Computed values

potassium hexafluorotantalate(V) in Fm-3m / DFT-r2SCAN (remark: without LO-TO splitting) / highest-frequency Γ mode without LO–TO splitting 696 cm⁻¹